At the r2SCAN meta-GGA level, La₃Ni₂Rh₂As₄ in P3̄m1, No. 164 shows a number of 5d electrons per lanthanum atom in filled states of 2.2, a number of 4f electrons per lanthanum atom in filled states of 0.2, a centroid of the occupied La 4f PDOS (EF = 0) of -1.72 eV, a number of 3d electrons per nickel atom in filled states of 8.9, a centroid of the occupied Ni 3d PDOS (EF = 0) of -1.57 eV and a number of 4d electrons per rhodium atom in filled states of 8.3.
According to r2SCAN meta-GGA, recoil-free γ-ray resonance absorption by tin-119 in CeAuSn in P6₃/mmc, No. 194 has a δIS (Sn, rel. to CaSnO₃ or SnO₂) of 1.72 mm/s, a Sn Mössbauer ΔEQ of 0.51 mm/s, a tin electric field gradient (Vzz) of -6.16 ×10²¹ V/m² and an EFG asymmetry (Sn) of 0.00.